Calculated properties

Y₂Lu₂C₃ (I2₁3, no. 199)
functional: r²SCAN+rVV10
magnetic moment per atom: 0.0 Bohr magnetons per atom

Hf₂Sc₃RbN₆ (P3̄m1, no. 164)
functional: r²SCAN
magnetic moment per atom: 0.0 Bohr magnetons per atom

Sc₄AsSe₃ (I4/mmm, no. 139)
functional: r²SCAN
modulus of rigidity (G): 52 GPa
modulus of elasticity in tension: 130 GPa

LuLaSe₃ (Cmcm, no. 63)
functional: DD-r²SCANH with spin-orbit coupling
bandgap difference (lowest direct − fundamental, DD-r2SCANH): 0.56 eV

Cd₃HgTeSe₃ (R3m, no. 160)
functional: r²SCAN+rVV10
enthalpy of formation: -0.5 eV/atom

w-boron nitride (P6₃mc, no. 186)
functional: r²SCAN+rVV10, without spin-orbit coupling, averaged at 300 K, over all directions
average effective mass of holes: 0.92 m_e

Ti₄Li₂O₉ (P3̄c1, no. 165)
functional: r²SCAN
enthalpy of formation: -3.1 eV/atom

Ag15CdMnIn15Se16S16 (P2)
functional: r²SCAN+rVV10
enthalpy of formation: -0.5 eV/atom

CdCaRb₂F₆ (Pmc2₁, no. 26)
functional: r²SCAN
modulus of rigidity (G): 26 GPa
modulus of elasticity in tension: 68 GPa

Ti14V8SiCH3Se42 (R3)
functional: r²SCAN+rVV10
enthalpy of formation: -1.1 eV/atom

Re₃Ta₃N (Fd3̄m, no. 227)
functional: r²SCAN
bulk modulus B: 316 GPa

In₄Cd₂Li₃NaS₁₀ (P2₁, no. 4)
functional: r²SCAN+rVV10
volume per atom: 24 Å^3/atom

Sc₂Mg₃GeS₄(203̄) slab (Cm, no. 8)
functional: r²SCAN
remark: may be polar
surface energy: 0.6 J/m2

Nb15MnC16 (Im-3m)
functional: PBEsol
enthalpy of formation: -0.5 eV/atom

Pb2ZrTiO8 (P2/c), (010) surface
functional: r²SCAN+rVV10
remark: about 0.3 eV more on a face of like energy
semilocal IP: 7.30 eV
semi-local DFT electron affinity (EA): 5.02 eV

Sc7IrMo8O32 (P2)
functional: r²SCAN+U
magnetic moment per atom: 0.0 Bohr magnetons per atom